First-principles data

At the PBE0-D3(BJ)//ωB97X-D3(BJ) level, dissociative electron ionisation of an isolated PtCl₃ molecule into PtCl₂⁺, atomic chlorine and 2 outgoing electrons (remark: not checked against measurements) shows a thermodynamic threshold (T = 0 K) of 12.31 eV.
At the r2SCAN meta-GGA level, an O atom (bonded to 1 Ga and 2 Zn; 3.66 Å from the defect) at an O vacancy holding one H (charge +1; as H on metal; the missing O was bonded to 1 Ga and 2 Zn; nearest metals Zn at 1.9 Å, Ga at 1.9 Å, Zn at 2.3 Å, Zn at 3.5 Å and In at 3.6 Å) in amorphous indium gallium zinc oxide with an atomic ratio of In:Ga:Zn = 1:1:4 (remark: such values missed their lab check; a learned potential made the glass) shows a NQCC C_Q for ¹⁷O of 4.03 MHz and an asymmetry ηQ of the quadrupole coupling tensor of 0.37.
According to optB88-vdW//r2SCAN+rVV10, the reaction Si(OH)(OtBu)3 → Si(OH)(OtBu)2* + OtBu* (Si(OH)(OtBu)3 = tris(tert-butoxy)(hydroxy)silane) on clean molybdenum (110) surface (in-plane cell area 1.12 nm²) (remark: r2SCAN+rVV10 missed its lab check on barriers; crowded by its periodic images; the adsorbed molecule has a nearly broken bond) has an Ea from the adsorbed state of 0.18 eV.
According to transition-state theory on r2SCAN+rVV10, the reaction MoCl5 → MoCl4* + Cl* at a full inhibitor layer of aniline (bound by aniline → C6H6N* + ½ H2; 2.0 per nm²), less one molecule per cell, on clean tungsten (110) surface (1.48 nm² supercell, gas pressure 10 Pa) (remark: not checked against measurements; with estimated vibrations) has a log₁₀ of the Arrhenius prefactor for the surface reaction starting from the adsorbed state, in s⁻¹, at 400 °C of 13.2 and a log10 of the rate constant from the adsorbed state in s⁻¹ at 400 °C of 11.4.